DFT results

Compound, System, Method, Remark, "O 1s core-level binding energy (CLBE, from the surface's pre-adsorption vacuum level, aligned to one measured peak) [eV]", O 1s core-level shift with respect to the substrate line [eV], "O 1s CLS in the initial-state approximation, relative to the substrate peak [eV]", ΔBE_final(O 1s) vs. substrate peak [eV]
"hydroxylated monoclinic HfO2(001), with 7.6 bridging OH per nm²", "O atom (in CHO2; bonded to C, and to Hf of the surface) of reacted HCOOH (split into CHO2 (on Hf) and H (on O)), coverage 0.95 per nm²", r²SCAN ΔSCF on r²SCAN+rVV10 geometries, "its lab check passed, but had no case like this; other products may be lower", 537.07, 1.77, 0.54, 1.23
siloxane-bridged bare (0001) termination of α-quartz SiO2, "surface O atom (bonded to 2 Si, and to Al of the adsorbate; 0.2 Å above the adsorbate-free surface's top heavy atom) beside intact adsorbed AlCl3, coverage 0.70 × 10¹⁴ cm⁻²", r²SCAN ΔSCF on r²SCAN+rVV10 geometries, "its lab check passed, but had no case like this", 539.56, 1.25, 1.42, -0.17